First-principles data

r²SCAN run on amorphous InGaZnO4 of low density (4.75 g/cm³), O atom (bonded to 1 In, 1 Ga and 1 Zn at 1.83 to 2.09 Å), defect-free, quenched sample 2 (remark: such values missed their lab check; a learned potential made the glass) finished: quadrupole coupling C_Q of ¹⁷O = 4.90 MHz, field-gradient asymmetry η = 0.42
LAK on r2SCAN geometries run on amorphous In-Ga-Zn oxide (In:Ga:Zn = 10:1:1), O atom (bonded to 3 In and 1 Ga; 2.69 Å from the defect) at an O vacancy holding two H (charge 0; as two H on metals; the missing O was bonded to 2 In, 1 Ga and 1 Zn; nearest metals Ga at 2.2 Å, Zn at 2.2 Å, In at 2.2 Å, In at 2.3 Å and In at 3.6 Å) (remark: such values missed their lab check; a learned potential made the glass) finished: quadrupole coupling C_Q of ¹⁷O = 2.61 MHz